Simulation summary

a-SiO2 with 4.1 surface OH sites per nm², band of the Si-H stretch of SiH bonded to Cl and two O (one mode per cell) at the reacting site after the step O-SiHCl2* + H2O → O-SiHCl(OH)* + HCl (earlier: SiHCl3 binds at O-H and loses Cl as HCl), 1.5 nm² cell
functional: r2SCAN+rVV10
remark: not checked against measurements; one small patch, and a learned potential made the glass; the product may have lower forms
out-of-plane IR intensity per cell: 42 km/mol

clean Si(111)-2×2 with adatoms, band of the umbrella of SiH3 bonded to Si (one mode per cell) at the reacting site after the step SiH4(g) → SiH3* + H* (at an adatom and the nearest rest atom (bare Si and bare Si)), 1.5 nm² cell
functional: PBEsol
remark: not checked against measurements; the product may have lower forms; rough, from few k-points
absolute IR intensity A per cell (E ∥ surface, both directions summed): 0.4 km/mol